Calculated properties

LuIrSn (P-62m, hexagonal), element: Sn | r2SCAN | range of ¹¹⁹Sn Mössbauer isomer shifts across sites 0.00 mm/s | ¹¹⁹Sn quadrupole splitting 0.56 mm/s
Sn2Te3 (R-3m, rhombohedral), element: Sn | r2SCAN | range of ¹¹⁹Sn Mössbauer isomer shifts across sites 0.00 mm/s | ¹¹⁹Sn quadrupole splitting 0.03 mm/s